First-principles data

Task: estimate the r2SCAN result for Os diffusion by exchange with a vacancy in hexagonal hafnium in No. 194 (on Hf's site, paired with a vacancy of Hf) (remark: not checked against measurements).
Answer: migration barrier within the (001) plane 1.08 eV, upper-bound activation energy for migration in three dimensions 1.27 eV, E<sub>saddle</sub>,max (solute hops) − E<sub>min</sub> (solute–vacancy pair) 1.08 eV and binding energy of the solute–vacancy pair (positive values mean binding) 0.21 eV